| Compound | Space group | Case | Functional | Result |
|---|---|---|---|---|
| C6H6AlIO2 | P-1, #2 | at 2 GPa | HSE06+D3 | lattice parameter a 5.104 Å; unit cell dimension b 7.574 Å; unit-cell parameter c 9.521 Å; mass density 2.495 g/cm3; average nearest-neighbor distance ⟨dNN⟩ 1.200 Å; shortest Al–neighbor distance in the first coordination shell 1.703 Å |
| C8H12P4 | P-1, #2 | - | rVV10 | lattice parameter a 5.590 Å; unit cell dimension b 6.575 Å; unit-cell parameter c 8.301 Å; mass density 1.322 g/cm3; average nearest-neighbor distance ⟨dNN⟩ 1.265 Å; shortest C–neighbor distance in the first coordination shell 1.096 Å |
| Cd4MgPbSe4Te2 | Pmm2 | at 3 GPa | HSE06 | lattice parameter a 4.418 Å; unit cell dimension b 4.343 Å; unit-cell parameter c 19.02 Å; mass density 5.699 g/cm3; average nearest-neighbor distance ⟨dNN⟩ 2.656 Å; average distance from the Pb site to its 4 nearest neighbors 2.975 Å |
| CoIrSb2O8 | P-1, #2 | - | r2SCAN | lattice parameter a 4.555 Å; unit cell dimension b 5.288 Å; unit-cell parameter c 5.970 Å; mass density 7.720 g/cm3; average nearest-neighbor distance ⟨dNN⟩ 1.919 Å; shortest O–neighbor distance in the first coordination shell 1.838 Å |